Simulation summary

Within r2SCAN meta-GGA, Ru2Rh2Co5 [Imm2] is found to have a ΔH<sub>f</sub> of 0.12 eV atom⁻¹. Al<sub>2</sub>Zn<sub>3</sub>Cu<sub>4</sub> [#164] was studied in PET-OMat-S (machine-learned potential), where its ΔH<sub>f</sub> equals -0.12 eV atom⁻¹. ordered Sn<sub>0.5</sub>Si<sub>0.5</sub>STe [#4] was studied in DFT-LDA, where its ΔH<sub>f</sub> equals -0.26 eV atom⁻¹. Pd<sub>6</sub>Ti<sub>2</sub>HfMg<sub>3</sub> [#65] was studied in DFT (PBEsol), where its ΔH<sub>f</sub> equals -0.64 eV atom⁻¹.